Calculated properties

compound	symmetry	case	method	result
Dy1 Ni1 Zn1	P6̄2m, #189	(101̄0) surface plane, no spin	DFT (r2SCAN)	E_surf 1.43 J/m²
TlTeI3	P1	-	r2SCAN+rVV10	shear modulus of elasticity 4 GPa; E 12 GPa
Ca3 Mo2 O7	Cc, #9	-	r2SCAN+U	total magnetic moment per atom 0.00 μB/atom
MnNiSn	F-43m	(210) surface	DFT (r2SCAN)	E_surf 1.38 J/m²